Computed values

r2SCAN with HSE06 band edges predicts that the oxygen self-interstitial (O_i) in K2Ca6Si4O15 (space group No. 13) has an unpaired-spin count for q = +2 of 0.00, an unpaired-spin count for q = +1 of 1, an unpaired-spin count for q = 0 of 0.00 and an unpaired-spin count for q = -2 of 0.00.

r2SCAN+rVV10 with HSE06 band edges gives P on S's site in HfS2 (space group R-3m) an unpaired-spin count for q = +3 of 0.00, an unpaired-spin count for q = +1 of 0.00, an unpaired-spin count for q = 0 of 1 and an unpaired-spin count for q = -1 of 0.00.

r2SCAN with HSE06 band edges predicts that a fluorine substitutional on oxygen (FO) in Sm2Ti2O5S2 (space group No. 139) (Wyckoff site 8g, x = 0, y = 0.5, z = 0.1) (remark: further charges may be stable) has an unpaired-spin count for q = +1 of 0.00 and an unpaired-spin count for q = 0 of 1.

r2SCAN+rVV10 with HSE06 band edges gives the fluorine self-interstitial (F_i) in VOF3 (space group No. 14) an unpaired-spin count for q = +1 of 0.00, an unpaired-spin count for q = 0 of 1 and an unpaired-spin count for q = -1 of 0.00.

r2SCAN with HSE06 band edges gives antisite lanthanum on the barium sublattice (LaBa) in BaLa2O4 (space group No. 227) (remark: further charges may be stable) an unpaired-spin count for q = +1 of 0.00 and an unpaired-spin count for q = 0 of 1.

r2SCAN with HSE06 band edges predicts that the niobium self-interstitial (Nb_i) in monoclinic AlNbO4 has an unpaired-spin count for q = +5 of 0.00, an unpaired-spin count for q = +4 of 1, an unpaired-spin count for q = +3 of 2, an unpaired-spin count for q = +2 of 1, an unpaired-spin count for q = +1 of 0.00 and an unpaired-spin count for q = 0 of 1.

r2SCAN with HSE06 band edges predicts that interstitial S in MgZnS2 (space group Pmc21) has an unpaired-spin count for q = +2 of 0.00, an unpaired-spin count for q = +1 of 1, an unpaired-spin count for q = 0 of 0.00 and an unpaired-spin count for q = -2 of 0.00.

r2SCAN with HSE06 band edges predicts that antisite tin on the magnesium sublattice (SnMg) in Mg2SnSiP4 (space group No. 82) (site 2a: 0 0 0) has an unpaired-spin count for q = +2 of 0.00, an unpaired-spin count for q = +1 of 1 and an unpaired-spin count for q = 0 of 0.00.